single interstitial Cu atom in a-TeO$_2$, charge q = +1, average of all cells; HSE06 on r2SCAN geometries (remark: not checked against measurements; a learned potential made the glass); effective migration barrier over 10 Å, measured from the lowest site: 0.95 eV
amorphous InGaZnO$_4$, O atom (neighbours Ga at 1.82 Å (which has 5 O), In at 2.03 Å (6 O), Zn at 2.25 Å (5 O)), quenched sample no. 5, free of defects, convolved with a 1 eV broadening function, energies calibrated on the observed peak of ZnO; r2SCAN with a full core hole (remark: not checked against measurements; a learned potential made the glass); O K-edge absorption cross section at the 1st of 2 peaks: 1.09 Mb; O K-edge XAS peak cross-section (peak 2 of 2): 0.72 Mb
germanium grain boundary diffusion in fcc gold at the Σ9 (221)[1-10] symmetric tilt GB; GGA-PBEsol (remark: the same calculation in r2SCAN missed its lab check; may depend on the cell's width); activation energy difference relative to bulk diffusion, along the easiest direction: -0.33 eV; lowest grain-boundary diffusion activation energy relative to bulk, including the segregation energy: -0.72 eV
Y,Ti-codoped polar orthorhombic (Pca2_1) Hf$_{0.5}$Zr$_{0.5}$O$_2$ with Y on 12.5% and Ti on 6.25% of the cation sites and compensating vacancies on 3.12% of the O sites, stress-free, one Hf$_{13}$Zr$_{13}$Y$_4$Ti$_2$O$_{62}$ SQS, homogeneous ferroelectric reversal along the tetragonal-mediated path; HSE06 on r2SCAN+rVV10 geometries (remark: not checked against measurements; the reversed state isn't stable); barrier toward the tetragonal phase: 31.4 meV per formula unit
amorphous In-Ga-Zn-O (In:Ga:Zn = 2:2:1), Zn atom (bonded to 5 O; 2.55 Å from the defect) at interstitial H (charge +1; as a hydroxyl; nearest metals Ga at 2.4 Å, Zn at 2.5 Å, Ga at 2.5 Å, Ga at 2.8 Å and In at 2.9 Å); HSE06 on r2SCAN geometries (remark: such values missed their lab check; a learned potential made the glass; includes a lasting rearrangement of the glass); zinc-67 quadrupolar coupling C_Q: 15.2 MHz
vacancy of oxygen at the 180-degree domain wall on (010) in polar orthorhombic (Pca21) HfO$_2$, 3-coordinate O site, defect at (0.25, 0.75, 0.25) of the nonpolar prototype cell, charge state +2, one per 106 Å² of a wall that preserves the tetragonal pattern and polar-layer registry and moves with each O staying in its cation tetrahedron; LDA on r2SCAN+rVV10 geometries (remark: not checked against measurements; a lower form on the path isn't counted; uncorrected for its images' field, which can attract the wall); maximum cumulative energy rise as the domain wall passes the defect, easier direction: 0.778 eV; ΔE$_{barrier}$ for the DW to pass the defect, overall, harder direction: 0.790 eV
sinoite (Si$_2$N$_2$O), V$_{\mathrm{Si}}$, charge -1, spin 1/2, about C1 symmetry, nucleus: N with 2 Si at 1.71 Å, with the most spin; HSE (remark: this charge is never the stable one); a$_{iso}$(¹⁴N): 26.9 MHz; b(¹⁴N) in A∥ = a + 2b: 39.2 MHz; ¹⁴N quadrupole coupling constant e²qQ/h: 5.43 MHz; η$_{EFG}$: 0.45; atomic spin population (Voronoi partitioning): 0.854 electrons; l = 0 projected spin population in the atom's PAW sphere: 0.020 electrons
HfF$_3$-OSi(OH)$_3$ + HF$_2$⁻ reaction in water (Hf–O bond breaking, Hf silicate cluster model), 3 extra explicit H2O, [etchant] = 1 M, incoming ligand coordinates to the metal first; ωB97M-V/SMD//B3LYP-D4 (remark: this method missed its lab check; the metal has fewer neighbors than in many solids, so may react far more easily than its film; the metal may hold too few waters; ωB97M-V's barriers on metals are below measured ones; forms with a further bridge, which can be much lower, were left out); gas-phase electronic contribution to ΔG‡ at 25 °C: 8.9 kJ mol⁻¹; continuum solvation contribution to ΔG‡ at 25 °C: 30.4 kJ mol⁻¹; zero-point energy contribution to the Gibbs free energy of activation at 25 °C: 2.0 kJ mol⁻¹; finite-temperature enthalpy correction to the Gibbs free energy barrier (without ZPVE) at 25 °C: -0.1 kJ mol⁻¹; contribution of the entropy of activation to ΔG‡ at 25 °C (−TΔS‡): -1.1 kJ mol⁻¹
free-standing (001) slab of tetragonal (P42/nmc) ZrO$_2$ with 6 cation layers, Miller indices referred to a 3.6 × 3.6 × 5.2 Å cell, 4 H$_2$O adsorbed per 26 Å² surface cell on each side; PBEsol on r2SCAN+rVV10 geometries (remark: not checked against measurements); bulk energy difference ΔE, parent phase minus monoclinic (P21/c) phase: 78.7 meV per cation
hexagonal TaN in P-6m2, WC-type, uniaxial strain perpendicular to (11-20), lateral lattice parameters fixed; RPBE; σ$_{true}$ at 18% tensile strain: 59.0 GPa; σ$_{true}$ at 21% tensile strain: 61.7 GPa; σ$_{true}$ at 24% tensile strain: 62.9 GPa; σ$_{true}$ at 27% tensile strain: 62.9 GPa; σ$_{true}$ at 30% tensile strain: 62.0 GPa; σ$_{true}$ at 33% tensile strain: 60.2 GPa
surface reaction SiF$_2$I$_2$* → SiF$_2$I* + I* on the Si-terminated MnP-type RhSi(011) surface (axes b < a < c); harmonic transition-state theory on rev-vdW-DF2 (remark: this method missed its lab check on barriers); log₁₀ of the forward rate constant k$_f$ (s⁻¹) at 200 °C: 11.9; log₁₀ of the forward rate constant k$_f$ (s⁻¹) at 300 °C: 12.1; log₁₀ of the forward rate constant k$_f$ (s⁻¹) at 400 °C: 12.2; log10 of the reverse rate constant in s⁻¹ at 300 °C, per site at unit coverages: -1.4; reactive sticking coefficient at 300 °C (log10): -0.1
Sb substituting for one Al atom in the top layer of Al/Ni-terminated NiAl(110); r2SCAN+rVV10 on rescaled rev-vdW-DF2 geometries (remark: the same calculation in rev-vdW-DF2 missed its lab check on pure metals); E$_{subst}$ for Sb replacing Al, with μ(Sb) = E(SbH$_3$, gas) − (3/2)E(H$_2$, gas) and μ(Al) = E(solid Al) per atom: -1.40 eV; segregation energy relative to the equivalent site 4.2 Å below the surface (negative if this site is favored): -2.22 eV
the gas-phase ion-pair formation e⁻ + TiCl3(OMe) → TiCl3⁻ + OCH3⁺ (rearranged) + e⁻; ωB97M-V//ωB97X-D3(BJ) (remark: not checked against measurements; unsure, as CCSD(T) disagrees); reaction threshold energy from thermochemistry at 0 K: 8.81 eV
bare Mo(110), MoO2Cl2 adsorbed on a full inhibitor layer of ethanethiol (bound by EtSH → C2H5S* + ½ H2; 5.9 per nm²), 1.54 nm² cell; optB88-vdW//r2SCAN+rVV10 (remark: not checked against measurements; it binds more strongly between the inhibitors; the adsorbed precursor is ionized, so this holds only at about one per cell); adsorption energy for molecular (undissociated) adsorption, negative if favorable: -1.24 eV
YMgTl in P-62m, r2SCAN structure; r2SCAN + Boltzmann transport with a constant mean free path (remark: not checked against measurements); transverse ordinary magnetoresistance Δρ/ρ$_0$ (three-axis mean, B × mean free path = 100 T·nm): 2.2 %; transverse ordinary magnetoresistance Δρ/ρ$_0$ (three-axis mean, B × mean free path = 1000 T·nm): 110 %; orbital Δρ/ρ (B ∥ I, three-axis average, Bℓ = 100 T nm): 0.60 %; orbital Δρ/ρ (B ∥ I, three-axis average, Bℓ = 1000 T nm): 12 %
Ti-substituted Pca2₁ ZrO$_2$, 6.25% of cation sites, on a (111) polar-phase template at -3% epitaxial strain, in its own energetically favored orientation, one Zr$_{30}$Ti$_2$O$_{64}$ quasirandom configuration; r2SCAN+rVV10; volume per cation: 32.40 Å^3; average in-plane stress (positive = tensile, negative = compressive): -12.8 GPa
amorphous Si$_3$N$_4$ functionalized with fluorine at 4.3 atoms/nm² and NH at 4.3 groups/nm², reaction SiMe3(NMe2) → SiMe3* + NMe2* (opening one of the surface's Si-N bonds; SiMe3(NMe2) = (dimethylamino)trimethylsilane), 1.16 nm² supercell; HSE06-D3(BJ)//r2SCAN+rVV10 (remark: not checked against measurements; its edge-sharing tetrahedra may be unusually reactive; one patch of a glass that a learned potential made; the slab has a lower form); adsorbed-product state energy with respect to the isolated reactants: -0.83 eV
Si dangling bond (backed by two C and one N) with added H near the interface of nitrided SiO2 on 4H-SiC(11-20), 0.7 Å into the 4H-SiC from interface 1; r²SCAN (remark: one site in one model; a lower structure may be missing; the same calculation in HSE06 missed its lab check); energy gain on capture of a free H atom (positive if bound) without change of the charge state 0: 3.97 eV; E$_b$(H) (free-atom reference, E$_F$ = E$_V$ of 4H-SiC, positive if bound): 3.06 eV; binding energy relative to an isolated H atom with the Fermi level at midgap of 4H-SiC (positive = bound): 3.97 eV; binding energy with respect to free atomic hydrogen for a Fermi level at the 4H-SiC conduction-band edge (positive means favourable): 3.73 eV
reaction 31/4 RhSi(s) + Rh(Me-amd)(CO)2(g) → 7/4 Rh5Si3(s) + 1/2 Si3N4(s) + SiO2(s) + 15/4 C(s) + 9/4 CH4(g), Me-amd: N,N'-dimethylacetamidinate; RPBE//rev-vdW-DF2 (remark: this method missed its lab check, putting depositions too far uphill); ΔE$_{rxn}$ (electronic): -7.54 eV; reaction free energy ΔG(T = 200 °C, p$_i$ = 1 bar for each gas): -7.72 eV; reaction free energy ΔG(T = 300 °C, p$_i$ = 1 bar for each gas): -7.73 eV; reaction free energy ΔG(T = 400 °C, p$_i$ = 1 bar for each gas): -7.74 eV
the reaction TaCl5(g) + 9/2 SiH3CH3(g) → TaSi2(s) + 5/2 SiCl2(g) + 27/4 H2(g) + 9/2 CH3(g); CCSD(T) with measured sublimation enthalpies and rev-vdW-DF2's formation energy of the solid; Δ$_r$H(298 K): 10.79 eV
ZrCp(NMe2)3 adsorbed on bare RuAl(110), molecular adsorption, coverage 1.00 nm⁻²; rev-vdW-DF2; min. d(N–Ru), adsorbate N to surface Ru: 2.22 Å
electron-impact dissociative attachment of TiF$_2$(NH$_3$) gas forming TiF(NH$_3$) and F⁻; B2GP-PLYP-D3(BJ)//ωB97X-D3(BJ) (remark: not checked against measurements; a ground state's spin is unsure); reaction threshold energy from thermochemistry at 0 K: 3.36 eV
reaction Mo(N(CH3)2)(NH)* → Mo(N(CH3)2)* + NH* on Mo/N-terminated β-Mo2N(001); harmonic transition-state theory on optB88-vdW//rev-vdW-DF2 (remark: the same calculation in rev-vdW-DF2 missed its lab check on barriers); log₁₀ of the forward rate constant k$_f$ (s⁻¹) at 200 °C: -2.3; log₁₀ of the forward rate constant k$_f$ (s⁻¹) at 300 °C: 0.4; log₁₀ of the forward rate constant k$_f$ (s⁻¹) at 400 °C: 2.3; log10 of the reverse rate constant in s⁻¹ at 300 °C, per site at unit coverages: 6.4
Ir(111), with a quarter layer of O in fcc hollows (2×2), Si atom (in C3H9Si; bonded to 3 C, and to O of the surface) of reacted SiHMe3 (split into C3H9Si (on O) and H (on O)), coverage 0.98 per nm²; r2SCAN ΔSCF on r2SCAN+rVV10 geometries (remark: its lab check passed, but had no case like this; other products may be lower); Si 2p3/2 core-level binding energy relative to E$_F$ (calibrated against one experimental peak): 100.82 eV
a free-standing (001) film of 6 cation layers cut from anatase (I41/amd) TiO2, bare; LDA on r2SCAN+rVV10 geometries (remark: not checked against measurements); surface energy (mean of both faces): 1.33 J m⁻²; absolute vacuum-level difference between the two surfaces: 0.00 eV
gas-phase reaction Fe(CO)4(NH3) → Fe(CO)4 + NH3; PBE0-D3(BJ) (remark: this method missed its lab check; a ground state's spin is unsure); bond-breaking enthalpy at 298 K: 92.4 kJ mol⁻¹; ΔS(298 K, 1 bar) for the reaction: 172 J/(mol K)
the reaction SiCl2F* → SiCl2* + F* on Si-terminated Mo5Si3(110); RPBE//rev-vdW-DF2 (remark: not checked against measurements); reaction energy with each species adsorbed separately: -0.14 eV
SiMe3(OH) adsorbed on Si(100)-(2×1), with one OH and one H on each dimer, and every OH on the same side of the row, molecular adsorption, coverage 0.85 nm⁻²; r2SCAN+rVV10; net Bader charge of the adsorbate: 0.01 e; VL shift upon adsorption: -0.17 eV
zincblende GaSb in F-43m, B$_{\mathrm{Sb}}$, best-case growth conditions for incorporation, μ_B = 0 eV and μ_Sb = -0.42 eV with the elemental standard states as zero; r2SCAN+rVV10 with HSE06 band edges + a hydrogenic model with r2SCAN's band mass (remark: an unsure finite-size correction; not checked against measurements); formation energy at the VBM for charge state 0: 2.18 eV; formation energy at the VBM for charge state -1: 2.20 eV
AlN:Gd (16.7 cat%), layered hexagonal structure with the layers fixed flat, in-plane lattice fixed to that of wurtzite (0001) at 0% biaxial strain, one Al$_{40}$Gd$_8$N$_{48}$ special quasirandom structure; r2SCAN+rVV10 (remark: the same calculation in HSE06 missed its lab check; 4f levels left out); theoretical bandgap energy (counting any defect levels): 2.47 eV
an adlayer of atomic F on Si-terminated hexagonal MoSi2(10-11), 1.07 nm² cell; rev-vdW-DF2 (remark: the surface itself rearranges; at best metastable in rev-vdW-DF2; may be far too high, as forms that rebuild the surface were set aside); WF at 15.0 per nm²: 6.20 eV; average net Bader charge on each adsorbate at 15.0 nm^-2: -0.85 e; WF at 16.9 per nm²: 6.73 eV; average net Bader charge on each adsorbate at 16.9 nm^-2: -0.84 e; WF at 19.7 per nm²: 7.11 eV; average net Bader charge on each adsorbate at 19.7 nm^-2: -0.85 e
monoclinic Ga$_2$O$_3$, P$_{\mathrm{O}}$, threefold-coordinated O site (two tetrahedral Ga neighbors), -1 charge state, P relaxed off-site; GGA-PBEsol; on-site spring constant k$_{min}$ of phosphorus in the most compliant direction: 11.2 eV/Å²; middle eigenvalue of the on-site force-constant matrix of P: 18.7 eV/Å²; largest eigenvalue of the on-site force-constant matrix of P: 25.1 eV/Å²